DFT results

We ran PW91 on rhombohedral ordered Hf0.4Zr0.6O2 (R-3m) (at 2 GPa) and found that its directional harmonic mean hole mass ⟨1/mh*⟩⁻¹ is 0.706 m0.
We ran DFT-PBEsol on a freestanding sheet of SnScSbTe4 and found that its directional harmonic mean hole mass ⟨1/mh*⟩⁻¹ is 0.193 m0.
When trigonal Sr3Hf2SnO9 (P-3m1) (+1.6% biaxial strain in the (0001) plane) is calculated with DFT-PBEsol, the directional harmonic mean hole mass ⟨1/mh*⟩⁻¹ is 1.196 m0 and the mean biaxial stress (tension positive) is 4.710 GPa.
We ran GFN1-xTB (tight binding) on orthorhombic NbW2ReS8 (Pmm2) (-0.8% uniaxial strain along [001]) (remark: doubtful: it relaxed to a cell whose proportions differ from the given one's by over 8%) and found that its directional harmonic mean hole mass ⟨1/mh*⟩⁻¹ is 1.269 m0, its strain energy Es is 0.522 meV atom⁻¹ and its uniaxial normal stress (compression negative) is -1.290 GPa.
When tetragonal Ca4AsI5 (I4/mmm) is calculated with vdW-DF-C09, the directional harmonic mean hole mass ⟨1/mh*⟩⁻¹ is 0.685 m0.
When orthorhombic GaAl2BN4 (Pmm2) (at 2 GPa) is calculated with rev-vdW-DF2, the directional harmonic mean hole mass ⟨1/mh*⟩⁻¹ is 1.504 m0.
We ran vdW-DF-C09 on monoclinic ordered Ga0.75Al0.25N (Pm) (+1.2% uniaxial strain along [010]) and found that its directional harmonic mean hole mass ⟨1/mh*⟩⁻¹ is 0.601 m0.
We ran DFT-PBE on tetragonal HfZr2SiO8 (P-4m2) and found that its directional harmonic mean hole mass ⟨1/mh*⟩⁻¹ is 1.517 m0.
When SrBiCuS3 (Cmcm) is calculated with DFT-PBE (remark: doubtful), the directional harmonic mean hole mass ⟨1/mh*⟩⁻¹ is 1.512 m0.
When wurtzite ZnSe (-0.75% biaxial strain in the (0001) plane) is calculated with MS2, the directional harmonic mean hole mass ⟨1/mh*⟩⁻¹ is 0.315 m0, the strain energy Es is 1.201 meV atom⁻¹ and the mean biaxial stress (tension positive) is -1.013 GPa. Experiment gives unstrained ZnSe (zincblende, F-43m) a hole mass of 0.6 m_e (300 K).
When β-Si3N4 (P6_3/m) (-2.25% biaxial strain in the (10-10) plane) is calculated with WC, the directional harmonic mean hole mass ⟨1/mh*⟩⁻¹ is 1.024 m0.
When trigonal ordered Cd0.5Mg0.5S0.75Te0.25 (P3m1) is calculated with DFT-PBE, the directional harmonic mean hole mass ⟨1/mh*⟩⁻¹ is 0.280 m0, the shear modulus (VRH average) is 16.41 GPa, the Young's modulus E in the Hill approximation is 44.14 GPa, the elastic stiffness c11 is 72.04 GPa and the elastic stiffness c12 is 38.41 GPa.
We ran DFT-PBE on orthorhombic LaPb2NbO6 (Pmm2) (remark: doubtful) and found that its directional harmonic mean hole mass ⟨1/mh*⟩⁻¹ is 0.895 m0.
When Mg3ZnO4 (Pm-3m) (+0.75% shear strain between [001] and [110]) is calculated with WC (remark: doubtful), the directional harmonic mean hole mass ⟨1/mh*⟩⁻¹ is 0.955 m0.
When rhombohedral Li2Sr6SbAsO12 (R-3) (+0.8% biaxial strain in the (11-20) plane) is calculated with r²SCAN+SOC (remark: doubtful), the directional harmonic mean hole mass ⟨1/mh*⟩⁻¹ is 2.181 m0.
We ran PBEsol+D3(BJ) on rhombohedral KBe2BO3Cl2 (R32) and found that its directional harmonic mean hole mass ⟨1/mh*⟩⁻¹ is 2.071 m0.
When tetragonal ordered Cd0.25Hg0.25Zn0.5Te (I-4) is calculated with PBE+D3(BJ), the directional harmonic mean hole mass ⟨1/mh*⟩⁻¹ is 0.117 m0.
When cubic CsGeCl3 (Pm-3m) (on the lattice of CsGeBr3) is calculated with AM05, the directional harmonic mean hole mass ⟨1/mh*⟩⁻¹ is 0.165 m0, the shear modulus (VRH average) is 10.14 GPa, the Young's modulus E in the Hill approximation is 24.36 GPa, the elastic stiffness c11 is 28.07 GPa and the elastic stiffness c12 is 6.39 GPa.
We ran DFT-PBE on monoclinic BiS2 (C2/m) (+0.8% uniaxial strain along [100]) (remark: doubtful) and found that its directional harmonic mean hole mass ⟨1/mh*⟩⁻¹ is 0.304 m0.
We ran DFT (LDA) on LaScO3 (P3m1) and found that its directional harmonic mean hole mass ⟨1/mh*⟩⁻¹ is 2.101 m0.
When Sn3S5Se (P3m1) (-1% uniaxial strain along [11-20]) is calculated with PBE+D3(BJ), the directional harmonic mean hole mass ⟨1/mh*⟩⁻¹ is 0.500 m0, the strain energy Es is 0.829 meV atom⁻¹ and the uniaxial normal stress (compression negative) is -1.136 GPa.
When rhombohedral ordered CdSn0.5Ge0.5O3 (R3) is calculated with DFT (LDA), the directional harmonic mean hole mass ⟨1/mh*⟩⁻¹ is 1.955 m0.
We ran DFT-PBEsol on monoclinic LaY2LuO6 (Pm) (+2.25% shear strain between [001] and [010]) (remark: doubtful) and found that its directional harmonic mean hole mass ⟨1/mh*⟩⁻¹ is 1.081 m0.
We ran mBJ on AlBP2 (Pm) (-1% uniaxial strain along [001]) and found that its directional harmonic mean hole mass ⟨1/mh*⟩⁻¹ is 0.424 m0.